DFT results

formula & symmetry & case & theory & result & experiment \\
\hline
Ca3 Nb1 O8 V1 & #8 & - & DFT-LDA & average volume per atom 13 Å³ per atom & - \\
B1 Fe1 & #63 & - & hybrid DFT (HSE06) & total magnetic moment per atom 1.3 μ_B/atom & B1 Fe1 (B1 Fe1 type, Pnma): saturation moment per atom 0.56 μB (bulk magnetic measurements) \\
As1 B2 P1 & #115 & 2 + 2 superlattice & DFT (r2SCAN) & mass per unit volume 4.185 g/cc; average nearest-neighbor distance 2.007 Å; a 3.294 Å; lattice constant c 9.326 Å; mean separation ⟨d⟩ between phosphorus and its 4 closest neighbors 1.989 Å; mean separation ⟨d⟩ between arsenic and its 4 closest neighbors 2.048 Å & - \\
Cd3 Mg2 S4 Se1 & #44 & - & PBEsol+U & m$_h$* (harmonic average over directions) 0.433 m0 & - \\